DFT results

## a-Si₃N₄ with 4.3 NH₂/nm² and 4.3 NH/nm², thiophene adsorbed, 1.16 nm² cell
r2SCAN+rVV10 results
remark: not checked against measurements; one patch of a glass that a learned potential made; the slab has a lower form
molecular adsorption energy (negative if bound): -0.55 eV

## bare Cu(111) surface, TaCl5 adsorbed on a full inhibitor layer of butanethiol (bound by BuSH → C4H9S* + ½ H2; 6.1 per nm²), 1.48 nm² cell
rev-vdW-DF2//r2SCAN+rVV10 results
remark: not checked against measurements
molecular adsorption energy (negative if bound): -0.47 eV

## amorphous SiO2 with 4.1 OH per nm², Mo(CO)6 adsorbed on a full inhibitor layer of pivalic acid (bound by tBuCOOH + OH* → C5H9O2* + H2O; 2.8 per nm²), 1.45 nm² cell
ωB97M-V//r2SCAN+rVV10 results
remark: not checked against measurements; one patch of a glass that a learned potential made; the slab has a lower form
molecular adsorption energy (negative if bound): -0.60 eV

## amorphous HfO₂ with 6.7×10¹⁴ OH/cm², Mo(C6H6)2 adsorbed, 1.19 nm² cell
rev-vdW-DF2//r2SCAN+rVV10 results
remark: not checked against measurements; a structure isn't fully relaxed; one patch of a glass that a learned potential made
molecular adsorption energy (negative if bound): -0.95 eV

## Ru(0001) + (2×2)-O_hcp at θ = 1/4, tetrakis(ethylmethylamido)hafnium adsorbed, 1.01 nm² cell
rev-vdW-DF2//r2SCAN+rVV10 results
remark: not checked against measurements; crowded by its periodic images
molecular adsorption energy (negative if bound): -2.51 eV

## bare W(110) surface, tetrakis(dimethylamido)hafnium adsorbed on a full inhibitor layer of butanethiol (bound by BuSH → C4H9* + S* + ½ H2; 2.7 per nm²), less one molecule per cell,, 1.48 nm² cell
r2SCAN+rVV10 results
remark: not checked against measurements; the inhibitors move aside, over an unknown barrier
molecular adsorption energy (negative if bound): -1.16 eV

## bare Mo(110) surface, 1-hexene adsorbed, 1.12 nm² cell
optB88-vdW//r2SCAN+rVV10 results
remark: not checked against measurements
molecular adsorption energy (negative if bound): -1.94 eV

## bare (100) face of TiN, SiH3(NSi2H6) adsorbed, 1.16 nm² cell
r2SCAN+rVV10 results
remark: not checked against measurements
molecular adsorption energy (negative if bound): -1.90 eV

## amorphous Al2O3 with 7.2 OH per nm², tricarbonyl(cycloheptatriene)molybdenum adsorbed on a full inhibitor layer of acetylacetone (enol) (bound by Hacac + OH* → C5H7O2* + H2O; 3.6 per nm²), 1.11 nm² cell
rev-vdW-DF2//r2SCAN+rVV10 results
remark: not checked against measurements; one patch of a glass that a learned potential made; the slab has a lower form
molecular adsorption energy (negative if bound): -0.60 eV